2H-SiC (space group P63mc) was studied in an optimally tuned hybrid, where its calculated electronic band gap equals 3.5 eV. When it is measured, the band gap is 3.3 eV (2H). Within r2SCAN+rVV10, trigonal WMoS4 (space group P-3m1) is found to have a density of 6.24 g/cm3, an E_compound − E_competing phases of 0 meV/atom and a cohesive energy of 5.40 eV/atom. the orthorhombic Sb2TeSe2(130) surface (space group Pnma) was studied in r2SCAN+rVV10, where its γ_surf equals 0.3 J/m². Within a thermal average over PBEsol's bands (fitted to HSE06's, with spin-orbit coupling), β-GaSe (space group P63/mmc) (carriers: holes) is found to have a hole conductivity effective mass (HSE06 bands) of 0.416 mₑ. Within vdW-DF3-opt2, Pt4TeSe3 (space group P3m1) is found to have a net magnetization of 0.0 μB per atom. cubic KBaYMoO6 (space group F-43m) (temperature: 900, bands: hse06, carriers: electrons, doping: 19) was studied in strained cells' stresses (r2SCAN), where its longitudinal elastic modulus (AMSET input) equals 250 GPa. tetragonal Be3In2Te4 (space group I-4m2) was studied in DFT (r2SCAN), where its atomic volume equals 26 A^3/atom. Within HSE06+D3, orthorhombic CsAgCdTe2 (space group Pnma) is found to have a calculated direct band gap of 1.33 eV, a calculated E_g^SOC of 1.17 eV, a density of 6.45 g/cm3 and an E_compound − E_competing phases of 33 meV/atom. Within DFT (r2SCAN), triclinic Mg2Fe3GeSi2N8 (space group P1) is found to have an atomic volume of 11 A^3/atom. Within hybrid DFT (HSE06), triclinic BeCd2ZnAs8 (space group P1) is found to have a calculated direct band gap of 1.55 eV. tetragonal CuAlGeSiAs4 (space group I-4) was studied in hybrid DFT (HSE06), where its HSE06 birefringence at 193 nm equals 0.050 and its 193 nm refractive index calculated with the HSE06 hybrid functional equals 1.83. Within Boltzmann equation in r2SCAN, π-SnSe (temperature: 300) is found to have an average κ_L (r2SCAN, 300 K) of 0.57 W/(m K), a 300 K lattice thermal conductivity (LTC) in the lowest-κ direction from r2SCAN Boltzmann transport calculations of 0.57 W/(m K), a max/min LTC anisotropy at room temperature (DFT-r2SCAN + BTE) of 1.00, a mean relative phonon linewidth at room temperature (BTE, r2SCAN) of 2.37 % and a ratio of coherence conductivity κ_c to total lattice thermal conductivity κ_L at room temperature (BTE with the r2SCAN functional) of 30.75 %. In the lab, SnSe (Pnma) shows a thermal conductivity of 1 W/(m K) (polycrystal, 300 K, total). Within SCAN, cubic IrSbTe (space group P213) is found to have an E_f of -0.5 eV/atom. triclinic Ca9Hg11O20 (space group P-1) (gap: HSE06, wavelength: 589, thickness: 500) was studied in an independent-particle absorption spectrum (r2SCAN, shifted to HSE06's gap), where its calculated absorption onset offset E_onset − E_g equals 0.74 eV, its refractive index n (λ = 589 nm) equals 1.85 and its birefringence at 589 nm equals 0.150. Within DFT (r2SCAN), orthorhombic Y2Au3Al5 (space group Ibam) is found to have a compression modulus of 107 GPa. Within DFT (r2SCAN), Ca4O3 (space group R-3m) (remark: only rough, in a semimetal) is found to have a ratio of the second-largest to the largest principal plasma energy of 1. Within DFT (r2SCAN), orthorhombic Ca3Y2C10 (space group Immm) is found to have an optical transmission window width above the lowest-energy plasmon of 1.23 eV, a width of the photon-energy range with indefinite permittivity of 0.00 eV, a chroma √(a*² + b*²) of 64, a lightness L* of 42, an a* of 56 and a CIELAB b* of 30. the cubic BiTeI(110) surface (space group F-43m) was studied in r2SCAN+rVV10, where its γ_surf equals 0.2 J/m². Within DFT (r2SCAN), the (001) surface of Cs4BiSb3 (space group P-1) is found to have a γ_surf of 0.1 J/m². trigonal TlPd2Se3 (space group P-3m1) was studied in r2SCAN+rVV10, where its calculated electronic band gap equals 0.0 eV. monoclinic PbHgS (space group P21/m) (temperature: 600, bands: hse06, doping: 20) was studied in Boltzmann transport in two models of scattering (r2SCAN's bands fitted to HSE06's, with spin-orbit coupling), where its dual-sign Seebeck coefficient at 600 K equals 117 μV K⁻¹. Within DFT (r2SCAN), trigonal Mg2Al2Ta2O9 (space group P-3c1) is found to have a net magnetization of 0.0 μB per atom. hexagonal VO (space group P63/mmc) (temperature: 300, grain: 20) was studied in Boltzmann equation in r2SCAN, where its mean relative phonon linewidth at room temperature (BTE, r2SCAN) equals 0.76 % and its ratio of coherence conductivity κ_c to total lattice thermal conductivity κ_L at room temperature (BTE with the r2SCAN functional) equals 0.22 %. AgCuO2 (space group I41/a) (temperature: 600, bands: hse06, carriers: holes, doping: 19) was studied in phonons at Γ and the response to a field (r2SCAN+U), where its static permittivity entered in the AMSET transport calculation equals 29.5 and its effective energy of the polar optical phonons equals 26 meV. Within r2SCAN+rVV10, orthorhombic H12B3P2N (space group Amm2) is found to have a calculated electronic band gap of 5.3 eV. Within DFT (r2SCAN), the hexagonal InAlO3(10-10) surface (space group P63/mmc) is found to have an ionization energy of 5.7 eV. triclinic Mg5Al6O14 (space group P-1) was studied in DFT (r2SCAN), where its density equals 3.59 g/cm3, its E_compound − E_competing phases equals 35 meV/atom and its cohesive energy equals 5.97 eV/atom. La2Sn2O7 (space group Fd-3m) (temperature: 300) was studied in DFT (r2SCAN), where its κ_L,c(300 K) from DFT (r2SCAN) + phonon BTE equals 7.06 W/(m K). orthorhombic MnFePt2 (space group Pmmm) was studied in DFT (r2SCAN), where its atomic volume equals 14 A^3/atom. Be2Al (space group P63/mmc) was studied in DFT (r2SCAN), where its E_f equals 0.1 eV/atom. orthorhombic Sc6Ni18Ge11 (space group Immm) was studied in DFT (r2SCAN), where its percentage of the positive CTE contribution offset by negative-Grüneisen modes at room temperature (r2SCAN) equals 0.00 %, its orientationally averaged coefficient of linear thermal expansion α_L at room temperature from fully quasiharmonic r²SCAN calculations equals 13.6 ×10⁻⁶ K⁻¹ and its abs(mean α_L(300–1000 K) − 8 × 10⁻⁶/K) by r²SCAN equals 5.4 ×10⁻⁶ K⁻¹. Within DFT (r2SCAN), orthorhombic SrSc2O4 (space group Cmcm) is found to have an atomic volume of 13 A^3/atom.